Q: What does PBEsol give for Ga4InP5 [R3m, No. 160] (+2% uniaxial strain along [0001], other dimensions held)?
A: The lowest q = 0 optical phonon frequency ν_opt (minus sign if imaginary) is 48.03 cm⁻¹.

Q: What does PET-OMat-S (machine-learned potential) give for SrAs2O6 [P-31m, No. 162]?
A: The directionally averaged lattice thermal conductivity κL at 300 K is 10.74 W/m·K, the lattice thermal conductivity perpendicular to the c axis at 300 K is 13.10 W/m·K, the c-axis lattice thermal conductivity at 300 K is 6.017 W/m·K and the mean κ_lat of the monoisotopic crystal at T = 300 K is 10.77 W/m·K.